Calculated properties

tetragonal Mg$_{2}$SnSiN$_{4}$ (I$\bar{4}$2m, #121), $\mathrm{Ge_{Si}}$ defect, 1 of 5 replaced | DFT (LDA) (remark: doubtful: it includes the strain energy of another functional's geometry) | substitutional energy 2.37 eV
hexagonal tungsten disilicide, $\mathrm{Br_{Si}}$ defect, 1 of 18 replaced | DFT-r2SCAN | substitutional energy 5.77 eV
TiS (P-6m2), Cu substituting for Ti, 1 in 18 | DFT-HSE06 (remark: doubtful: it includes the strain energy of another functional's geometry) | substitutional energy 3.81 eV
cubic Laves phase LaRh$_{2}$, $\mathrm{Ag_{Rh}}$ defect, 1 of 16 replaced | MACE-MPA-0 (machine-learned potential) | substitutional energy 0.78 eV
rhombohedral Mo$_{3}$S$_{4}$ (R$\bar{3}$, #148), vanadium-on-Mo substitution, 1 of 12 replaced | DFT-r2SCAN | substitutional energy -0.71 eV
orthorhombic copper germanate, $\mathrm{Ni_{Ge}}$ defect, 1 of 6 replaced | DFT-HSE06 (remark: not the ground state; doubtful: it includes the strain energy of another functional's geometry) | substitutional energy 4.41 eV
C40 chromium disilicide, $\mathrm{Ag_{Si}}$ defect, 1 of 18 replaced | AM05 (remark: doubtful: it includes the strain energy of another functional's geometry) | substitutional energy 2.88 eV
tetragonal SrVO$_{2}$H (P4/mmm, #123), $\mathrm{Ni_{V}}$ defect, 1 of 8 replaced | DFT-HSE06 (remark: doubtful: it includes the strain energy of another functional's geometry) | substitutional energy 3.21 eV
Mg3BN3 (P63/mmc), Pt substituting for B, 1 in 6 | DFT-HSE06 (remark: doubtful: it includes the strain energy of another functional's geometry) | substitutional energy 5.03 eV
Ni3ZnC (Pm-3m), Ga substituting for Zn, 1 in 8 | DFT-PBEsol | substitutional energy -0.35 eV
MnIr2Co (P4/mmm), V substituting for Mn, 1 in 8 | r²SCAN+rVV10 (remark: doubtful: the run may have ended in a false, metastable or unconverged electronic or spin state) | substitutional energy -0.94 eV
hexagonal SrAl$_{2}$P$_{2}$ (P6$_{3}$/mmc, #194), $\mathrm{Pb_{Al}}$ defect, 1 of 12 replaced | DFT-PBEsol | substitutional energy 1.39 eV